Computed values

Formula	Space group	Functional	Result
ZrPd6Si4	P-6m2	r2SCAN	nearest-neighbour bond length d(Pd–Si) 2.36 Å; nearest-neighbour bond length d(Zr–Si) 2.97 Å
YPd₆Ge₄	P6̄m2	r2SCAN	nearest-neighbour bond length d(Pd–Ge) 2.46 Å; nearest-neighbour bond length d(Y–Ge) 3.08 Å